Computed values

Formula  Symmetry  Method  r2SCAN electron-phonon coupling constant λ at a doping of 0.1 holes per atom  ω_log (r2SCAN, 0.1 holes/atom) [meV]  Superconducting critical temperature Tc at a hole doping of 0.1 per atom (anisotropic theory, r2SCAN) [K]  Superconducting Tc at 0.1 holes/atom (r2SCAN) [K]
AgCuZnSnTe4  I-4  DFT (r2SCAN)  0.26  7.3  0.0  0.0
InSe  R3m  DFT (r2SCAN)  0.38  8.2  0.3  0.2
MgCd2S3  Cmc21, no. 36  DFT (r2SCAN)  0.28  9.1  0.0  0.0
InS  R3m  DFT (r2SCAN)  0.48  9.8  1.1  1.0
Hg4TeS3  Pmn21, no. 31  DFT (r2SCAN)  0.27  5.5  0.0  0.0
Ge2TeS  P21/m, no. 11  DFT (r2SCAN)  0.94  6.8  5.0  4.8
beta-copper(I) thiocyanate  P63mc, no. 186  DFT (r2SCAN)  0.17  14.1  0.0  0.0
CdAlSbTe  R3m, no. 160  DFT (r2SCAN)  0.34  9.6  0.1  0.1
Cu2ZnSiSe2S2  C2  DFT (r2SCAN)  0.26  15.1  0.0  0.0